r2SCAN gives a (101)-oriented tetragonal Ti4NbGe3 surface (I4/mcm) (4.5 Å thick film) a mean distance to the nearest neighbour of 2.564 Å, a distance between the film's outermost nuclei of 3.022 Å and a shortest distance between two atoms of 2.504 Å.
r2SCAN gives a (10-10)-oriented trigonal LiRhS2 surface (P-3m1) (12.4 Å thick film) a mean distance to the nearest neighbour of 2.392 Å, a distance between the film's outermost nuclei of 11.09 Å and a shortest distance between two atoms of 2.262 Å.
PBEsol gives a (110)-oriented orthorhombic In2AlAs3 surface (C2221) (11.3 Å thick film) a mean distance to the nearest neighbour of 2.566 Å, a distance between the film's outermost nuclei of 9.882 Å and a shortest distance between two atoms of 2.459 Å.
HSE06+D3 gives a 2D slab of monoclinic BiSbSe2Te (P21/m) (layer count 2) a mean distance to the nearest neighbour of 2.798 Å, a height between the outermost atoms of 17.30 Å and a mean spacing of the layers of 10.06 Å.
HSE06 gives a (010)-oriented monoclinic InGa4As5 surface (Cm) (6.1 Å thick film) a mean distance to the nearest neighbour of 2.463 Å, a distance between the film's outermost nuclei of 4.724 Å and a shortest distance between two atoms of 2.427 Å.
r2SCAN predicts that a (100)-oriented tetragonal LaPdGeP surface (P4/nmm) (12.5 Å thick film) has a mean distance to the nearest neighbour of 2.504 Å, a distance between the film's outermost nuclei of 10.99 Å and a shortest distance between two atoms of 2.296 Å.
HSE06 predicts that a (101)-oriented scheelite-type ZrGeO4 surface (4.4 Å thick film) has a mean distance to the nearest neighbour of 1.788 Å, a distance between the film's outermost nuclei of 4.062 Å and a shortest distance between two atoms of 1.732 Å.
HSE06 gives a (100)-oriented monoclinic BaSnNb2O8 surface (C2/m) (4.5 Å thick film) a mean distance to the nearest neighbour of 1.891 Å, a distance between the film's outermost nuclei of 2.240 Å and a shortest distance between two atoms of 1.720 Å.